First-principles data

MgIn in P4/mmm ((101) single crystal, in-plane transport perpendicular to [010], fully diffuse surface scattering (p = 0)) was studied in r2SCAN + a Boltzmann size-effect model (remark: not checked against measurements; its bulk resistivity comes from a calculation that missed its lab check), where its electrical resistivity at T = 295 K for a square cross-section interconnect line with 5 nm width equals 22.3 uOhm cm, its electrical resistivity at T = 295 K for a square cross-section interconnect line with 10 nm width equals 14.0 uOhm cm and its electrical resistivity at T = 295 K for a square cross-section interconnect line with 20 nm width equals 9.71 uOhm cm.
Within r2SCAN + a Boltzmann size-effect model, YCo2Si2 in I4/mmm (monocrystalline with (101) top facet, current flow along [010], zero surface specularity) (remark: not checked against measurements; its bulk resistivity comes from a calculation that missed its lab check) is found to have an electrical resistivity at T = 295 K for a square cross-section interconnect line with 5 nm width of 54.7 uOhm cm, an electrical resistivity at T = 295 K for a square cross-section interconnect line with 10 nm width of 36.1 uOhm cm and an electrical resistivity at T = 295 K for a square cross-section interconnect line with 20 nm width of 26.2 uOhm cm.
Within RPBE + a Boltzmann size-effect model, YPd in Cmcm (orientation-averaged, single crystal, diffuse surface scattering (p = 0)) (remark: not checked against measurements; its bulk resistivity comes from a calculation that missed its lab check) is found to have an electrical resistivity at T = 295 K for a square cross-section interconnect line with 5 nm width of 48.1 uOhm cm, an electrical resistivity at T = 295 K for a square cross-section interconnect line with 10 nm width of 32.0 uOhm cm, an electrical resistivity at T = 295 K for a square cross-section interconnect line with 20 nm width of 23.9 uOhm cm and an electrical resistivity at T = 295 K for a square cross-section interconnect line with 50 nm width of 19.3 uOhm cm.
Within r2SCAN + a Boltzmann size-effect model, Al5Mo in R-3c (monocrystalline with (10-10) top facet, current flow along [-12-10], zero surface specularity) (remark: not checked against measurements; its bulk resistivity comes from a calculation that missed its lab check) is found to have an electrical resistivity at T = 295 K for a square cross-section interconnect line with 5 nm width of 69.2 uOhm cm, an electrical resistivity at T = 295 K for a square cross-section interconnect line with 10 nm width of 44.8 uOhm cm and an electrical resistivity at T = 295 K for a square cross-section interconnect line with 20 nm width of 32.3 uOhm cm.
Within r2SCAN + a Boltzmann size-effect model, Au3Cd in Pm-3m (orientation-averaged, single crystal, diffuse surface scattering (p = 0)) (remark: not checked against measurements; its bulk resistivity comes from a calculation that missed its lab check) is found to have an electrical resistivity at T = 295 K for a square cross-section interconnect line with 5 nm width of 23.5 uOhm cm, an electrical resistivity at T = 295 K for a square cross-section interconnect line with 10 nm width of 14.8 uOhm cm, an electrical resistivity at T = 295 K for a square cross-section interconnect line with 20 nm width of 10.4 uOhm cm and an electrical resistivity at T = 295 K for a square cross-section interconnect line with 50 nm width of 7.75 uOhm cm.
Within r2SCAN + a Boltzmann size-effect model, Ta2Be in I4/mcm ((001) top surface, current in that plane and perpendicular to [100], single crystal with fully diffuse surfaces) (remark: not checked against measurements; its bulk resistivity comes from a calculation that missed its lab check) is found to have an electrical resistivity at T = 295 K for a square cross-section interconnect line with 5 nm width of 60.2 uOhm cm, an electrical resistivity at T = 295 K for a square cross-section interconnect line with 10 nm width of 47.6 uOhm cm and an electrical resistivity at T = 295 K for a square cross-section interconnect line with 20 nm width of 41.6 uOhm cm.
Within r2SCAN + a Boltzmann size-effect model, TaPd2 in Immm ((100) single crystal, in-plane transport perpendicular to [010], fully diffuse surface scattering (p = 0)) (remark: not checked against measurements; its bulk resistivity comes from a calculation that missed its lab check) is found to have an electrical resistivity at T = 295 K for a square cross-section interconnect line with 5 nm width of 74.1 uOhm cm, an electrical resistivity at T = 295 K for a square cross-section interconnect line with 10 nm width of 53.1 uOhm cm and an electrical resistivity at T = 295 K for a square cross-section interconnect line with 20 nm width of 41.6 uOhm cm.
NbRh in Pmma (monocrystalline with (110) top facet, current flow along [001], zero surface specularity) was studied in PBEsol + a Boltzmann size-effect model (remark: not checked against measurements; its bulk resistivity comes from a calculation that missed its lab check; the lattice has imaginary phonons at 295 K in one or more functionals), where its electrical resistivity at T = 295 K for a square cross-section interconnect line with 5 nm width equals 36.4 uOhm cm, its electrical resistivity at T = 295 K for a square cross-section interconnect line with 10 nm width equals 30.7 uOhm cm and its electrical resistivity at T = 295 K for a square cross-section interconnect line with 20 nm width equals 28.0 uOhm cm.